First-principles data

When cleavage fracture on (110) planes in cubic CaO (calcia) (Fm-3m, cubic) (cleavage across an interplanar gap of 1.69 Å, exposing Ca and O atoms on each side) is calculated with r2SCAN+rVV10 on r2SCAN geometries (remark: not checked against measurements), the work of cleavage into two relaxed (1×1) surfaces is 3.72 J m⁻², the unrelaxed cleavage energy (total for both faces) is 4.07 J m⁻² and the maximum traction under rigid separation (estimated at the r2SCAN peak-traction opening) is 23.3 GPa.

We ran optB88-vdW//rev-vdW-DF2 on the reaction Si2H6* → 2 SiH3* on Co/Si-terminated CoSi(100) precovered with 3.2 Me-amd per nm² (1.56 nm² cell, Me-amd: N,N'-dimethylacetamidinate) (remark: the same calculation in rev-vdW-DF2 missed its lab check on clean surfaces' barriers; the layer has a lower arrangement that the search missed; the saddle has no imaginary mode on a rigid slab) and found that its reverse E_a relative to isolated adsorbed products is 1.22 eV and its apparent activation barrier, referenced to the gas-phase reactant is -0.51 eV.

We ran TASK on a vacant O site with NH introduced, near the interface of amorphous HfO2 on amorphous In2O3 (2.0 Å into the a-HfO2 from interface 1) (remark: one site in one model; the passivant doesn't stay bonded at the defect; the defect moves or rebonds away from this site; a nearby site is lower; a lower state of another sort isn't counted; includes a wider rearrangement of the stack; the same calculation in HSE06 missed its lab check) and found that its E_t − E_v (+6/+4), a-In2O3 is 0.14 eV.

We ran r2SCAN meta-GGA on one additional B atom incorporated in an amorphous Al60Ti40 matrix (mean of the per-cell values) (remark: not checked against measurements; a site's energy may be too low, if the glass itself settled; a most stable site has a host atom moved to another place, and a lower one may have been missed; a learned potential made the glass) and found that its ΔZPE of the diffusion activation energy is -0.01 eV.

When polar orthorhombic (Pca21) HfO2 with La on 6.25% of the cation sites and compensating vacancies on 1.56% of the O sites ((001) epitaxial film, biaxial strain of -1%, alloy modelled by one Hf30La2O63 SQS, spatially uniform switching where the spacer layers turn polar and the polar layers turn into spacers) is calculated with HSE06 on r2SCAN+rVV10 geometries, the computed energy gap (at the transition state) is 5.31 eV.

We ran LAK on r2SCAN geometries on an O atom (of a hydroxyl; neighbours Zn at 2.06 Å (which has 4 O), Zn at 2.09 Å (4 O), In at 2.27 Å (4 O); H at 0.987 Å; 0.99 Å from the defect) at an O vacancy holding two H (charge +2; as one H on metal and a hydroxyl; the missing O was bonded to 2 In, 1 Ga and 1 Zn; nearest metals In at 2.2 Å, Zn at 2.2 Å, In at 2.3 Å, Ga at 2.3 Å and In at 3.4 Å) in In-Ga-Zn oxide (amorphous, 5:1:3 metal atomic ratio) (remark: such values missed their lab check; a learned potential made the glass) and found that its C_Q (e²qQ/h) of ¹⁷O is -5.11 MHz and its EFG tensor asymmetry is 0.28.

We ran r2SCAN ΔSCF on r2SCAN+rVV10 geometries on a Cl atom (bonded to Ta, and to Zr of the surface; one of 2 alike) of intact adsorbed TaCl5 on clean m-ZrO2(-111) (at a coverage of 0.75/nm²) (remark: not checked against measurements) and found that its Cl 2p3/2 CLS relative to gas-phase TaCl5 (Cl bonded to Ta, averaged over 5 atoms) is -2.11 eV, its initial-state contribution to the Cl 2p3/2 XPS shift relative to Cl bonded to Ta in the isolated TaCl5 molecule, averaged over 5 such atoms is -0.99 eV and its final-state component of the Cl 2p3/2 core-level shift (CLS) vs. Cl bonded to Ta in gas-phase TaCl5, mean of 5 such atoms is -1.12 eV.

We ran PBEsol ΔSCF on r2SCAN+rVV10 geometries on a Cl atom (in Cl3Si; bonded to Si; Cl-Si 2.21 Å) of the adsorbed product of the step N-H* + SiCl4 → N-SiCl3* + HCl on AlN(10-10), with one NH2 on each top Al and one H on each top N (coverage 1.08 per nm²) (remark: not checked against measurements; the product may have lower forms) and found that its Cl 2p3/2 BE shift (reference: Cl attached to Si in SiCl4 vapor) is -4.57 eV.

When an O atom (bonded to 2 In and 1 Ga; 3.02 Å from the defect) at an O vacancy holding one H (charge +1; as H on metal; the missing O was bonded to 2 In, 1 Ga and 1 Zn; nearest metals Ga at 1.9 Å, Zn at 2.1 Å, In at 2.3 Å, In at 2.7 Å and In at 3.2 Å) in amorphous In-Ga-Zn oxide (In:Ga:Zn = 3:2:1) is calculated with r2SCAN meta-GGA (remark: such values missed their lab check; a learned potential made the glass), the C_Q (e²qQ/h) of ¹⁷O is 2.94 MHz and the EFG tensor asymmetry is 0.67.

We ran r2SCAN with semicore states on a Ga atom (bonded to 4 O at 1.82 to 1.89 Å) (the 3rd highest in coupling of 5 such) in a-InGaO (In:Ga = 1:5) (quenched structure 6, no defects) (remark: such values missed their lab check; a learned potential made the glass) and found that its C_Q(⁷¹Ga) is -14.0 MHz.

We ran HSE06 hybrid DFT on Zn replacing Ga next to N replacing O (Zn_Ga–N_O) in β-gallia (C2/m, monoclinic) (charge +3, spin 1/2, on the Ga site with 4 O at a mean 1.84 Å and the O site with 3 Ga at a mean 1.91 Å, about Cs symmetry, nucleus: Ga with 4 O at 1.78 to 1.97 Å, 2.64 Å from the atom with the most spin, mean of 2 alike) (remark: the isotropic part lacks core polarization) and found that its smallest-magnitude principal value of the ⁶⁹Ga hyperfine tensor is 72.4 MHz, its middle principal value of A(⁶⁹Ga) by magnitude is 74.9 MHz and its largest-magnitude principal value of the ⁶⁹Ga hyperfine tensor is 91.5 MHz.

When an In atom (with a share of the trapped electrons; neighbours O at 2.12, 2.17, 2.19 and 2.29 Å; nearest metal In at 2.88 Å; 2.2 Å from the defect) at an O vacancy holding one H (charge -1; as H on metal; the missing O was bonded to 2 In and 1 Zn; nearest metals Zn at 1.9 Å, In at 2.1 Å, In at 2.2 Å, Zn at 2.6 Å and Zn at 2.9 Å) in a-InZnO (In:Zn = 1:3) is calculated with HSE06 ΔSCF on r2SCAN geometries (remark: not checked against measurements; a learned potential made the glass; it may ionize in a larger cell; metals trap two of the electrons, and in HSE06 such forms are almost never as stable as charge +1; without the cell's charged background, about 0.2 eV higher per unit of positive charge), the In 3d binding energy relative to the average for indium in the defect-free film is -0.67 eV.

When the etch step (*Si)2(*SiH)Si• + NF3(g) → (*Si)2(*SiH)SiF + NF2(g) (the dangling bond taking F from NF3) on (2×1) Si(100) with one hydrogen atom chemisorbed on each atom of the surface dimers (1.18 nm² surface cell) is calculated with rev-vdW-DF2//r2SCAN+rVV10 (remark: not checked against measurements), the adsorption energy E_ads before reaction (negative = exothermic) is -0.14 eV, the reaction energy from separated reactants to separated products is -3.02 eV, the E(adsorbed products) − E(separated reactants) is -3.16 eV and the energy required to desorb the volatile reaction product is 0.13 eV.

We ran HSE06 hybrid DFT on a single H trapped in an O vacancy in amorphous In2O3 (150-atom models) (mean over 3 sites with 3 In around the site, Fermi level at the conduction band minimum, against ½O2 and ½H2) (remark: a learned potential made the glass; not checked against measurements) and found that its defect formation energy, q = +1 is 2.27 eV.

When Y on Hf's site next to Zr on Hf's site in HfO2 (Pca21) (charge 0, spin 1/2, about C1 symmetry, nucleus: O with 3 Hf at 2.05 to 2.15 Å, 2.7 Å from the atom with the most spin) is calculated with DD-PBE0 on HSE06 geometries (remark: the electron may be partly the host's own), the a_iso(¹⁷O) is -5.24 MHz, the uniaxial hyperfine constant b of the oxygen-17 nucleus (A∥ = a + 2b) is -6.91 MHz, the ¹⁷O NQCC is 1.06 MHz and the integrated spin magnetization in the atom's Voronoi volume is 0.039 electrons.

When Si replacing As next to O replacing As (Si_As–O_As) in GaAs (gallium monoarsenide) (charge 0, Cs symmetry, local vibrational mode: the 2nd highest of 6) is calculated with PBEsol at r2SCAN's lattice, the ω_harm (64-site cell, 1 k-point) is 385 1/cm.

We ran DFT (PBEsol) on the vanadium–vacancy pair moving on the Ni sublattice in Ni (nickel) (path: the lowest for long-range travel) and found that its migration barrier is 1.16 eV.

When the gas-phase abstraction Rh(Me-amd)(CO)2 + O → Rh(CH3NC(CH2)NCH3)(CO)2 + OH (Me-amd: N,N'-dimethylacetamidinate) is calculated with PW6B95-D3(BJ)//ωB97X-D3(BJ) (remark: the same calculation in ωB97M-V missed its lab check on transition metals' reaction enthalpies), the reaction enthalpy ΔH_r (298 K) is -29.6 kJ/mol.

When Cu(iPr-amd) adsorbed on Al/Cu-terminated θ-CuAl2(101) (iPr-amd: N,N'-diisopropylacetamidinate) is calculated with RPBE//rev-vdW-DF2 (remark: the same calculation in rev-vdW-DF2 missed its lab check on binding energies), the harmonic ΔG_ads at 200 °C, 10 Pa is -1.02 eV, the harmonic ΔG_ads at 300 °C, 10 Pa is -0.69 eV and the harmonic ΔG_ads at 400 °C, 10 Pa is -0.37 eV.

We ran HISS on a regular Si-O bond near the interface of HfO2/SiO2 on Si(110) (1.0 Å into the amorphous SiO2 from interface 1, the upper (110) face of Si against SiO2, total charge 0, reaction: among the atoms of Si-O + H2, a step that breaks H-H and forms O-H and Si-H) (remark: one path at one site in one model; may include a change elsewhere in the stack; not checked against measurements) and found that its final-state energy relative to the isolated neutral site and gas-phase H2 is 1.85 eV.

We ran transition-state theory on rev-vdW-DF2//r2SCAN+rVV10 on the etch step (*Si)GeF3 + HF(g) → *SiH + GeF4(g) (HF breaking the last Ge-Si back bond; once the site has reacted with 2 F2) on dimerized Si0.5Ge0.5(100)-(2×1) with all dimer atoms singly capped by fluorine (at the Ge that starts bonded to F at 1.70, F at 1.76, F at 1.76, F at 2.27 and Si at 2.37 Å, whose 2.37 Å bond breaks, 1.22 nm² cell) (remark: r2SCAN+rVV10 missed its lab check on barriers; one random arrangement of the alloy) and found that its log₁₀ of the barrier-crossing rate (s⁻¹ per free site) from the gas phase at 25 °C and 1 Torr is -23.4, its log₁₀ of the barrier-crossing rate (s⁻¹ per free site) from the gas phase at 250 °C and 1 Torr is -12.3, its log₁₀ of the barrier-crossing rate (s⁻¹ per free site) from the gas phase at 600 °C and 1 Torr is -6.3, its log10 of the elementary-step rate constant in s⁻¹ from the adsorbed state at T = 25 °C is -17.6 and its log10 of the elementary-step rate constant in s⁻¹ from the adsorbed state at T = 250 °C is -4.8.

When Ce on Al's site in GaAl7N8 (Cm) (an ordered alloy, on the 4b site with 4 N neighbours at a mean 1.89 Å) is calculated with r2SCAN meta-GGA (remark: the spin is unsure), the number of singly occupied orbitals in the +1 charge state is 0.0, the number of singly occupied orbitals in the 0 charge state is 1, the number of singly occupied orbitals in the -1 charge state is 2, the on-site magnetic moment of Ce in the 0 charge state, integrated over the PAW sphere is 0.85 μB and the on-site magnetic moment of Ce in the -1 charge state, integrated over the PAW sphere is 1.22 μB.

We ran r2SCAN-D4//ωB97X-D3(BJ) on gaseous BMe2(tBu) (name: (tert-butyl)dimethylborane) and found that its adiabatic IP is 8.35 eV.

When Ga-on-Si substitution near the Si3N4/polar Al0.25Ga0.75N interfaces (2.8 Å into the amorphous Si3N4 from interface 2, the N face, (000-1), of Al0.25Ga0.75N against Si3N4, at a site bonded to 4 N) is calculated with HSE06 hybrid DFT (remark: one site in one model), the net spin moment, q = 0 is 1 μB, the nearest-neighbor distance of the Ga atom, to N, charge state 0 is 1.854 Å, the IAO charge on the gallium atom (q = 0) is 0.94 e and the largest Hirshfeld-projected spin on any one atom, an N atom, charge state 0 is 0.49 μB.

We ran r2SCAN meta-GGA on planar-constrained hexagonal h-AlN with 16.7% of the cations replaced by Ca and 16.7% by Hf (epitaxially strained to the (0001) plane of the wurtzite phase at 0% biaxial strain, single Al32Ca8Hf8N48 SQS) (remark: not checked against measurements) and found that its total energy difference with respect to the wurtzite-phase film is 321.1 meV per formula unit.

We ran RPBE//rev-vdW-DF2 on SiH2I2 adsorbed on the Si/Ti-terminated Ti5Si3(0001) surface (remark: the same calculation in rev-vdW-DF2 missed its lab check on binding energies; the program warned about an electronic state; an adsorbate has partly split; some starts fell apart, so it may be short-lived) and found that its harmonic ΔG_ads at 200 °C, 10 Pa is -0.54 eV, its harmonic ΔG_ads at 300 °C, 10 Pa is -0.27 eV and its harmonic ΔG_ads at 400 °C, 10 Pa is -0.01 eV.

We ran LAK on r2SCAN geometries on the O atom (of those within 4 Å) whose 1s level changes most at an O vacancy holding one H (charge +1) in a-GaZnO (Ga:Zn = 5:1) (remark: such values missed their lab check; a learned potential made the glass; some sites include a lasting rearrangement of the glass) and found that its site-averaged magnitude of C_Q for ¹⁷O (24 sites) is 4.77 MHz, its lower end of the range of ¹⁷O C_Q magnitudes across 24 sites is 2.75 MHz, its 24-site maximum of the magnitude of C_Q = eQV_zz/h for O-17 is 6.49 MHz, its standard deviation (1σ) of the magnitude of the ¹⁷O quadrupolar coupling constant C_Q over 24 sites is 0.90 MHz, its ¹⁷O NMR quadrupolar coupling magnitude abs(C_Q), averaged over the 9 sites with 2 O–Ga and 1 O–Zn bonds each is 4.74 MHz and its mean absolute value of C_Q(O-17) over the 12 sites bonded to 3 Ga is 5.02 MHz.

We ran PBEsol on HSE06 geometries on a H interstitial next to Hf replacing Al (H_i–Hf_Al) in sapphire (aluminium oxide) (charge +1, spin 1/2, about C1 symmetry, nucleus: O with 1 H at 1.78 Å and 4 Al at 1.89 to 2.01 Å, 1.78 Å from the atom with the most spin) (remark: this charge is never the stable one) and found that its a_iso(¹⁷O) is -46.3 MHz, its uniaxial hyperfine constant b of the oxygen-17 nucleus (A∥ = a + 2b) is -18.1 MHz, its ¹⁷O NQCC is 1.47 MHz and its integrated spin magnetization in the atom's Voronoi volume is 0.108 electrons.

When one impact of a neutral 35 eV Ar atom on rearranged a-Si3N4 + F + NH system (normal incidence at 0 K, aimed 0.1 Å off the highest Si, the path missing an F 0.6 Å above the top by 0.69 Å and an Si 0.8 Å below the top by 0.10 Å, z measured downward from the host's highest atom, negative above it) is calculated with r2SCAN molecular dynamics (remark: the total energy wasn't well conserved; one trajectory, not a mean; a learned potential made the glass), the lattice kinetic energy of the slab at time 186.4 fs is 8.89 eV and the lattice kinetic energy of the slab at time 510.2 fs is 6.65 eV.

We ran transition-state theory with Eckart tunneling on PW6B95-D3(BJ)//ωB97X-D3(BJ) on the gas-phase reaction C6H5NH2 + SiCl(OSiH3)3 → HCl + Si(OSiH3)3(NHC6H5) (second reactant: a molecular model of a chloride; surface modeled: silica) (remark: not checked against measurements) and found that its log10 k at 100 °C (high-pressure limit, k in cm³ molecule⁻¹ s⁻¹) is -23.4, its log10 k at 200 °C (high-pressure limit, k in cm³ molecule⁻¹ s⁻¹) is -22.1, its log10 k at 300 °C (high-pressure limit, k in cm³ molecule⁻¹ s⁻¹) is -21.2 and its log10 k at 400 °C (high-pressure limit, k in cm³ molecule⁻¹ s⁻¹) is -20.5.

When a Zn atom (neighbours O at 1.95, 2.04, 2.05, 2.11 and 2.45 Å; H at 1.97 Å; nearest metal Zn at 2.72 Å; 1.97 Å from the defect) at interstitial H (charge -1; as H on metal; nearest metals Zn at 2.0 Å, In at 2.0 Å, Zn at 2.0 Å, Zn at 2.3 Å and Zn at 3.1 Å) in a-InZnO (In:Zn = 2:1) is calculated with r2SCAN meta-GGA (remark: such values missed their lab check; a learned potential made the glass; it may ionize in a larger cell; usually not the lowest form at this charge), the ⁶⁷Zn quadrupole coupling constant (C_Q) is -20.1 MHz and the EFG tensor asymmetry is 0.58.

When interstitial O next to interstitial O in cubic Y2O3 (Ia-3) (charge -1, spin 1/2, about C1 symmetry, nucleus: O with 1 O at 2.22 Å and 4 Y at 2.26 to 2.39 Å, part of the defect and with the most spin) is calculated with DD-PBE0 on HSE06 geometries (remark: this charge is never the stable one), the a_iso(¹⁷O) is -64.0 MHz, the uniaxial hyperfine constant b of the oxygen-17 nucleus (A∥ = a + 2b) is -90.8 MHz, the ¹⁷O NQCC is -11.0 MHz and the integrated spin magnetization in the atom's Voronoi volume is 0.579 electrons.